DFT results

Crystal, System, Theory, Remark, Quadrupole coupling C_Q of ⁷¹Ga [MHz]
InGaZnO4 in the amorphous state, "Ga atom (bonded to 5 O; 2.80 Å from the defect) at interstitial H (charge -1; as a hydroxyl; nearest metals In at 2.6 Å, Zn at 2.6 Å, Ga at 2.7 Å, Ga at 2.8 Å and In at 3.0 Å)", LAK on r2SCAN geometries, "such values missed their lab check; a learned potential made the glass; metals trap two of the electrons, and in HSE06 such forms are almost never as stable as charge +1; includes a lasting rearrangement of the glass; the sign means little, as η is near 1", -22.6